Q: What does DFT-r2SCAN give for the (112) surface plane of Be1 Fe2 Si1 in I4/mmm?
A: The work function Φ is 4.83 eV.

Task: estimate the DFT-HSE06 result for Ca3 O32 Pt1 V12 in P1.
Answer: calculated energy gap 1.54 eV

Q: What does DFT-HSE06 give for Ga2 Ge1 N4 Zn1 in Pmn2$_{1}$ (carriers: holes)?
A: The minimum effective mass of holes over all directions at the HSE06 level is 1.19 m_e, the m$_{h}$* in the heaviest direction (HSE06) is 1.65 m_e, the assured hole density-of-states effective mass (HSE06) is 2.01 m_e, the hole Fermi surface complexity factor (HSE06) is 1.7, the assured hole Fermi surface complexity factor (HSE06) is 1.7 and the HSE06 minimum direct VB1–VB2 splitting near the VBM is 0.02 eV.

Task: estimate the r²SCAN+rVV10 result for the (11-2) surface of CsAsSe2 in P21/c.
Answer: surface formation energy 0.30 J m-2

Q: What does DFT-r2SCAN give for Ta1 W5 in Cmmm?
A: The incompressibility is 300 GPa.

Task: estimate the r²SCAN+rVV10 result for the (110) surface of Sr19Al9N9 in C2/m.
Answer: surface formation energy 0.66 J m-2

Task: estimate the DFT-r2SCAN result for Cu3PdO6 in P2/m.
Answer: volume 10.1 Å³/atom

Q: What does DFT-r2SCAN give for Co2PS3 in P21?
A: The E$_{form}$ is -0.50 eV atom⁻¹.

Task: estimate the r²SCAN+rVV10 result for a N interstitial (N$_\text{i}$) in Sb2 Sc3 Te1 in Immm.
Answer: E$_{b}$ of one added N atom 0.29 eV, change in cell volume induced by one extra nitrogen atom 14.3 Å^3 and change in the cell's net magnetic moment due to a single nitrogen interstitial 0.00 Bohr magnetons

Task: estimate the r²SCAN+U result for As2 Ca1 Fe2 O9 in Pnma.
Answer: net spin moment 0.00 μ_B/atom

Task: estimate the r²SCAN+rVV10 result for the (031) surface plane of ordered Mg$_{0.6}$Hg$_{0.4}$Se in Imm2.
Answer: surface formation energy 0.54 J m-2

Task: estimate the DFT-r2SCAN result for Fe4 Ni5 in I4/mmm.
Answer: ρ$_{calc}$ 8.60 g/cm3, decomposition energy (negative if stable) 17 meV/atom, cohesive energy (E$_{coh}$) 4.75 eV atom⁻¹ and electronic DOS g(E$_{F}$) 0.61 per eV per atom

Task: estimate the DFT-HSE06 result for Ag2 Ge1 Te4 Zn1 in I$\bar{4}$.
Answer: calculated minimum direct band gap 0.90 eV and calculated energy gap including spin-orbit interaction 0.67 eV

Task: estimate the DFT-HSE06 result for Cd3 S1 Se2 in Cc.
Answer: volume 27.7 Å³/atom

Q: What does DFT-r2SCAN give for Ag1 B1 O4 Zn2 in P2$_{1}$/c?
A: The ρ$_{calc}$ is 4.71 g/cm3, the decomposition energy (negative if stable) is 74 meV/atom and the cohesive energy (E$_{coh}$) is 4.49 eV atom⁻¹.

Task: estimate the DFT-r2SCAN result for F1 Nb3 O12 Pb5 in P6$_{3}$/m.
Answer: net spin moment 0.00 μ_B/atom

Task: estimate the DFT-r2SCAN result for the (101) surface plane of rutile-type IrO$_{2}$.
Answer: surface formation energy 2.00 J m-2

Q: What does DFT-r2SCAN give for the (321) surface plane of Ba1 Hg1 in Pm$\bar{3}$m?
A: The work function Φ is 2.43 eV.

Q: What does DFT-r2SCAN give for N1 Ti6 in R$\bar{3}$?
A: The ρ$_{calc}$ is 4.65 g/cm3, the decomposition energy (negative if stable) is 12 meV/atom, the cohesive energy (E$_{coh}$) is 5.31 eV atom⁻¹ and the electronic DOS g(E$_{F}$) is 0.79 per eV per atom.

Q: What does DFT-r2SCAN give for O5 Ti3 in C2/m?
A: The maximum magnetic moment on an individual atom is 0.23 Bohr magnetons, the J$_{s}$ is 0.00 T, the abs(P(E$_{F}$)) is 0.00 % and the energy of the lowest non-ferromagnetic order relative to the ferromagnetic state is -4 meV per magnetic atom.

Task: estimate the DFT-r2SCAN result for K1 Rh2 Sn1 in P6$_{3}$/mmc.
Answer: ρ$_{calc}$ 5.59 g/cm3, decomposition energy (negative if stable) 235 meV/atom, cohesive energy (E$_{coh}$) 3.80 eV atom⁻¹ and electronic DOS g(E$_{F}$) 0.79 per eV per atom

Task: estimate the r²SCAN+rVV10 result for Ag2PbZnTe3S in Cm.
Answer: net spin moment 0.00 μ_B/atom

Task: estimate the the study of a defect (r²SCAN, against HSE06's band edges) result for a Pd interstitial (Pd$_\text{i}$) in Ag1 Cu1 Ge1 Hg1 Te4 in I$\bar{4}$.
Answer: formation energy of the defect with the Fermi level at mid-gap, under growth conditions that favour it 1.17 eV and ΔE$_{f}$ of the interstitial (E$_{F}$ at mid-gap, μ of the pure element) 0.30 eV

Q: What does DFT-r2SCAN give for Ba5 Ir4 Na1 O18 in P1?
A: The volume is 14.5 Å³/atom.

Q: What does r²SCAN+U give for Bi1 Gd1 O8 V2 in I$\bar{4}$m2?
A: The volume is 14.1 Å³/atom.

Q: What does r²SCAN+rVV10 give for Ag1 In2 P1 Se2 in I$\bar{4}$m2?
A: The lowest energy change on exchanging the positions of two dissimilar atoms is 0.59 eV.

Q: What does DFT-r2SCAN give for In2 Li2 Se6 Si1 in Cc?
A: The ρ$_{calc}$ is 4.35 g/cm3, the decomposition energy (negative if stable) is -4 meV/atom and the cohesive energy (E$_{coh}$) is 3.44 eV atom⁻¹.
Measurements on it find a density of 4.489 g/cm³ (monoclinic, from X-ray cell).

Task: estimate the DFT-r2SCAN result for the (311) surface plane of Br1 Mo1 S1 in F$\bar{4}$3m (remark: may be polar).
Answer: surface formation energy 0.52 J m-2

Q: What does r²SCAN+rVV10 give for Ag1 Cd1 F6 in P$\bar{1}$?
A: The incompressibility is 38 GPa.

Task: estimate the r²SCAN+rVV10 result for Ag2 In1 Nd2 Sn1 in P3m1.
Answer: modulus of rigidity (G) 31 GPa and Young modulus 82 GPa

Task: estimate the DFT-r2SCAN result for Cu2 Hg1 S2 Se2 Si1 in C2.
Answer: ρ$_{calc}$ 5.79 g/cm3, decomposition energy (negative if stable) 21 meV/atom and cohesive energy (E$_{coh}$) 3.40 eV atom⁻¹

Q: What does DFT-r2SCAN give for Y4TaN5 in I4?
A: The volume is 13.7 Å³/atom.